First-principles data

According to HSE06 ΔSCF on HSE06+D3(BJ) geometries, an S atom (bonded to 3 Mo at 2.35 to 2.37 Å; 3.1 Å from the defect's centre; 1.5 Å into the monolayer MoS2 from the other interface) at an S vacancy (charge -1; spin moment 1 μB; 1.5 Å into the monolayer MoS2 from the interface) in a stack of amorphous HfO2 on monolayer MoS2 (remark: atoms' shifts narrowly missed their lab check; one small model of the interface; the mean of any spin-split line) has a ΔBE (S 2p, same atom, with defect minus without) of -0.49 eV.

According to PBEsol ΔSCF on r2SCAN geometries, interstitial H next to interstitial H in zinc-blende ZnS (F-43m) (charge 0, atom: S with 4 Zn at 2.32 to 2.37 Å, 2.8 Å from the defect) (remark: such values missed their lab check, which had only other elements) has a S 2p core-level binding energy shift from the defect-free crystal of -0.09 eV.

At the PBEsol ΔSCF on r2SCAN geometries level, H in an interstitial position adjacent to a Mo substitutional on W in 2H-tungsten(IV) sulfide (2H polytype, at the measured lattice, charge -1, atom: S with 2 W at 2.39 to 2.41 Å and 1 Mo at 2.41 Å, 2.4 Å from the defect) (remark: such values missed their lab check, which had only other elements) shows a S 2p core-level binding energy shift from the defect-free crystal of -0.57 eV.